Calculated properties

r2SCAN + T-matrix and Boltzmann transport run on zinc blende boron phosphide, H atom occupying a P lattice site (H(P)), defect charge +2, H in a relaxed off-site position, scattering by free carriers excluded (remark: this method missed its lab check on dopants that give free carriers) finished: threshold defect concentration (lowering the lattice thermal conductivity at 300 K by 10%) = 2.2e+18 cm⁻³, threshold defect concentration (lowering the lattice thermal conductivity at 300 K by 50%) = 2.9e+19 cm⁻³
rev-vdW-DF2 run on reaction Cu(hfac)(cod)* → Cu(cyclo[CCH2CH2CHCHCH2CH2CH])(hfac)* + H* on Al/Cu-terminated θ-CuAl2(101), cod: 1,5-cyclooctadiene, hfac: hexafluoroacetylacetonate (remark: this method puts whole depositions too far uphill) finished: reaction energy (each species adsorbed separately) = 0.13 eV
HSE06 run on interstitial H near the Si(001)/SiO₂ interface, 0.5 Å into the Si from interface 1, bonded to 1 O at charge +1, bonded to 1 Si at charge -1 (remark: one site in one model; its depth differs with its charge) finished: net spin moment (charge state -1) = 0.00 μB, length of the H atom's shortest bond, to Si (charge state -1) = 1.683 Å, intrinsic atomic orbital (IAO) charge of the H atom (charge state -1) = -0.29 e
r2SCAN+rVV10 run on amorphous Nb2O5, reaction Nb-O + HBr → Nb-Br + H-O of one molecule with one Nb-O bond, at one 3.39 Å bond picked for a low transition state, with the attacked Nb bonded to 5 O, and the leaving O to 2 Nb at angles of 113° and 134° to the bond, in the product (remark: a learned potential made the glass; other bonds change too; the molecule falls apart with no barrier; the attacked bond doesn't fully break) finished: Bader charge of the attacked Nb = 2.73 e, Bader charge of the leaving O = -1.27 e, Bader charge of the molecule's Br = -0.58 e, Bader charge of the transferred H = 0.66 e
RPBE//rev-vdW-DF2 run on reaction Mo(CH2CHCH2)Cp(CO)2* → MoCp(CO)2* + CH2CHCH2* on Mo(110) precovered with 11.4 O per nm², surface cell area 1.75 nm² (remark: the layer rearranges into a higher form than its reference, and a lower one may exist; the layer has a lower arrangement that the search missed; the reactant is unbound in this method, so this means little) finished: activation barrier from the adsorbed reactant = 0.45 eV
PBEsol ΔSCF on r2SCAN+rVV10 geometries run on bare monoclinic HfO2(-111), C atom (in C2H5; bonded to 3 H and C) of the adsorbed product of the step GaEt3 → GaEt2* + Et*, coverage 0.76 per nm² (remark: its lab check passed, but had no case like this; the product may have lower forms) finished: core-level C 1s binding energy (from the vacuum level of the adsorbate-free surface, calibrated to one measured line) = 289.32 eV
r2SCAN+rVV10 run on SrTiO₃ with an amorphous structure, reaction Sr-O + H2 → Sr-H + H-O of one molecule with one Sr-O bond, one representative 2.59 Å Sr–O bond, attacked Sr bonded to 7 O, leaving O bonded to 1 Ti and 3 Sr at 89°, 97° and 110° to the bond, molecule beside it, before reaction (remark: a learned potential made the glass; other bonds change too) finished: Bader charge of the attacked Sr = 1.62 e, Bader charge of the leaving O = -1.29 e, Bader charge of the molecule's attacking H = -0.03 e, Bader charge of the transferred H = 0.00 e
ωB97M-V//ωB97X-D3(BJ) run on gas-phase dissociation LaEt3⁺ → LaEt2 + C2H5⁺ (remark: not checked against measurements) finished: dissociation energy at 0 K = 4.18 eV
LAK + Landauer transport run on Zn at the Σ3(111)[11̄0] coherent twin boundary in fcc Rh, substitutional at Rh site, 1.33 solute atoms/nm² (remark: the same calculation in r2SCAN missed its lab check on pure metals' clean boundaries; may not be converged) finished: specific resistance added to the clean boundary's = 0.0744 fΩ m², specific resistance = 0.142 fΩ m², mean electron reflection probability = 24.1 %, Landauer conductance per area = 1.700 ×10¹⁵ S/m²
r2SCAN with HSE06 band edges run on tetragonal GeO2, Er-on-Ge substitution, chemical potentials referenced to the elemental phases (remark: the guest's 4f shell is frozen; not checked against measurements) finished: formation energy with Fermi level in mid gap = -1.86 eV, most stable charge with Fermi level in mid gap = -1 e
optB86b-vdW on r2SCAN geometries run on zirconium carbide in No. 225, vacancy-mediated migration of Rh, C-site substitutional–vacancy pair, vacancy also on the C site (remark: not checked against measurements; activation energies built on it missed their lab check) finished: migration barrier (in all three dimensions) = 2.70 eV, top of the highest hop in which the guest moves (above the lowest guest-vacancy pair) = 1.00 eV
rev-vdW-DF2 run on HfSSe/ZrS₂ heterobilayer (top/bottom) in AbC/AcB stacking, upper layer Se-Hf-S bottom to top, stacking written from the bottom layer up, anion sites capitalized, lattice mismatch fully accommodated by strain (remark: not checked against measurements; sensitive to the choice of valence shells) finished: interlayer spacing between the facing atomic planes = 3.043 Å